Within HSE06 on r2SCAN geometries, a Zn atom (bonded to 4 O; 3.42 Å from the defect) at an O vacancy (charge 0; the missing O was bonded to 2 In and 1 Zn; nearest metals In at 1.6 Å, In at 1.9 Å, Zn at 3.4 Å, Zn at 3.4 Å and Zn at 3.5 Å) in amorphous InGaZnO4 with a low mass density of 5.53 g cm⁻³ (remark: such values missed their lab check; a learned potential made the glass) is found to have a C_Q(⁶⁷Zn) of 29.8 MHz. Within r2SCAN meta-GGA, a Zn atom (bonded to 4 O at 1.92 to 2.01 Å) in amorphous InZnO_x (In/Zn = 1/3) (defect-free, quenched sample 3) (remark: such values missed their lab check; a learned potential made the glass; the sign means little, as η is near 1) is found to have a C_Q(⁶⁷Zn) of 13.8 MHz and an electric field gradient asymmetry parameter of 0.92. A Zn atom (bonded to 3 O and 1 H; to 4 O without the defect; 1.73 Å from the defect) at an O vacancy holding one H (charge -1; as H on metal; the missing O was bonded to 1 In and 3 Zn; nearest metals Zn at 1.8 Å, Zn at 2.2 Å, In at 2.3 Å, Zn at 2.5 Å and Zn at 3.1 Å) in amorphous InZnO_x (In/Zn = 1/5) was studied in r2SCAN meta-GGA (remark: such values missed their lab check; a learned potential made the glass; it may ionize in a larger cell; metals trap two of the electrons, and in HSE06 such forms are almost never as stable as charge +1), where its C_Q(⁶⁷Zn) equals -20.7 MHz and its electric field gradient asymmetry parameter equals 0.88. A Zn atom (bonded to 4 O at 1.92 to 2.04 Å) in amorphous InGaZnO_x (In/Ga/Zn molar ratio 3/1/2) (defect-free, quenched sample 1) was studied in LAK on r2SCAN geometries (remark: such values missed their lab check; a learned potential made the glass), where its C_Q(⁶⁷Zn) equals 16.5 MHz. A Zn atom (neighbours O at 1.98, 2.01, 2.03 and 2.05 Å; nearest metal Zn at 3.14 Å; 2.38 Å from the defect) at interstitial H (charge +1; as a hydroxyl; nearest metals Zn at 2.3 Å, Zn at 2.4 Å, Zn at 2.4 Å, In at 2.5 Å and Ga at 3.0 Å) in amorphous InGaZnO_x (In/Ga/Zn molar ratio 4/2/3) was studied in r2SCAN meta-GGA (remark: such values missed their lab check; a learned potential made the glass), where its C_Q(⁶⁷Zn) equals -13.6 MHz and its electric field gradient asymmetry parameter equals 0.48. A Zn atom (bonded to 4 O at 1.91 to 2.07 Å) in amorphous InGaZnO_x (In/Ga/Zn molar ratio 1/1/4) (defect-free, quenched sample 3) was studied in HSE06 on r2SCAN geometries (remark: such values missed their lab check; a learned potential made the glass), where its C_Q(⁶⁷Zn) equals -19.8 MHz. Within r2SCAN meta-GGA, a Zn atom (bonded to 4 O; 2.66 Å from the defect) at interstitial H (charge -1; as a hydroxyl; nearest metals Zn at 2.2 Å, Ga at 2.3 Å, Zn at 2.5 Å, Zn at 2.6 Å and Zn at 2.7 Å) in amorphous GaZnO_x (Ga/Zn = 1/5) (remark: such values missed their lab check; a learned potential made the glass; metals trap two of the electrons, and in HSE06 such forms are almost never as stable as charge +1; includes a lasting rearrangement of the glass) is found to have a C_Q(⁶⁷Zn) of -23.0 MHz and an electric field gradient asymmetry parameter of 0.60. Within LAK on r2SCAN geometries, a Zn atom (bonded to 4 O at 1.91 to 2.23 Å) in amorphous InGaZnO_x (In/Ga/Zn molar ratio 1/1/2) (defect-free, quenched sample 1) (remark: such values missed their lab check; a learned potential made the glass) is found to have a C_Q(⁶⁷Zn) of 31.9 MHz. A Zn atom (bonded to 5 O at 1.98 to 2.30 Å) in amorphous In-Ga-Zn oxide (In:Ga:Zn = 5:1:3) (defect-free, quenched sample 2) was studied in LAK on r2SCAN geometries (remark: such values missed their lab check; a learned potential made the glass), where its C_Q(⁶⁷Zn) equals 8.2 MHz. A Zn atom (bonded to 4 O at 1.94 to 2.10 Å) in amorphous InZnO_x (In/Zn = 1/1) (defect-free, quenched sample 3) was studied in r2SCAN with semicore states (remark: such values missed their lab check; a learned potential made the glass; the sign means little, as η is near 1), where its C_Q(⁶⁷Zn) equals 25.3 MHz. Within HSE06 on r2SCAN geometries, a Zn atom (bonded to 4 O; 2.50 Å from the defect) at interstitial H (charge +1; as a hydroxyl; nearest metals In at 2.4 Å, Zn at 2.5 Å, In at 2.6 Å, Zn at 2.9 Å and In at 3.2 Å) in amorphous In-Zn oxide (In:Zn = 5:1) (remark: such values missed their lab check; a learned potential made the glass; the sign means little, as η is near 1) is found to have a C_Q(⁶⁷Zn) of 17.7 MHz. Within r2SCAN meta-GGA, a Zn atom (bonded to 4 O; 3.93 Å from the defect) at interstitial H (charge +1; as a hydroxyl; nearest metals Zn at 2.3 Å, In at 2.4 Å, In at 2.5 Å, Zn at 2.6 Å and In at 3.0 Å) in amorphous InGaZnO_x (In/Ga/Zn molar ratio 5/1/6) (remark: such values missed their lab check; a learned potential made the glass) is found to have a C_Q(⁶⁷Zn) of 24.9 MHz and an electric field gradient asymmetry parameter of 0.71. A Zn atom (bonded to 5 O; 3.71 Å from the defect) at interstitial H (charge -1; as a hydroxyl; nearest metals Ga at 2.4 Å, Ga at 2.5 Å, Zn at 2.5 Å, Ga at 2.7 Å and Ga at 2.9 Å) in amorphous GaZnO_x (Ga/Zn = 1/1) was studied in r2SCAN meta-GGA (remark: such values missed their lab check; a learned potential made the glass; metals trap two of the electrons, and in HSE06 such forms are almost never as stable as charge +1; includes a lasting rearrangement of the glass), where its C_Q(⁶⁷Zn) equals 13.3 MHz and its electric field gradient asymmetry parameter equals 0.79. A Zn atom (bonded to 4 O; 3.63 Å from the defect) at an O vacancy (charge 0; the missing O was bonded to 1 In, 2 Ga and 1 Zn; nearest metals Ga at 1.7 Å, Ga at 1.7 Å, Zn at 1.8 Å, In at 2.7 Å and Ga at 3.2 Å) in amorphous In-Ga-Zn oxide (In:Ga:Zn = 1:3:6) was studied in r2SCAN meta-GGA (remark: such values missed their lab check; a learned potential made the glass), where its C_Q(⁶⁷Zn) equals 33.5 MHz and its electric field gradient asymmetry parameter equals 0.58.